Calculated properties

LDA gives Hf4Zr2GaBi2 (space group #38) a ΔH_f of -0.41 eV atom⁻¹.
LAK predicts that CaCoGe (space group #129) (remark: doubtful: it includes the strain energy of another functional's geometry) has a ΔH_f of -0.25 eV atom⁻¹.
r2SCAN predicts that Au3AgIn3Sb2 (space group #20) has a ΔH_f of -0.13 eV atom⁻¹.
r2SCAN gives Cu4Al3 (space group #12) a ΔH_f of -0.17 eV atom⁻¹.
r2SCAN+rVV10 predicts that AgFeRh4Al2 (space group #123) has a ΔH_f of -0.54 eV atom⁻¹.
rev-vdW-DF2 predicts that TiTe3 (titanium tritelluride) (space group #11) has a ΔH_f of -0.51 eV atom⁻¹.
MACE-MPA-0+D3(BJ) (machine-learned potential) gives BeHg3SeTe3 (space group #38) a ΔH_f of -0.13 eV atom⁻¹.
PBEsol gives BeHgGe2As4 (space group #121) a ΔH_f of -0.02 eV atom⁻¹.
PBEsol gives Pb3P4 (space group #215) a ΔH_f of 0.39 eV atom⁻¹.
MS1 gives BaCuSn3 (space group #107) (remark: doubtful: it includes the strain energy of another functional's geometry) a ΔH_f of -0.47 eV atom⁻¹.
AM05 predicts that Ti4CrMoNi2 (space group #123) (remark: doubtful: it includes the strain energy of another functional's geometry) has a ΔH_f of -0.24 eV atom⁻¹.
r2SCAN predicts that AlSeF (space group #12) (remark: doubtful: it includes the strain energy of another functional's geometry) has a ΔH_f of -2.11 eV atom⁻¹.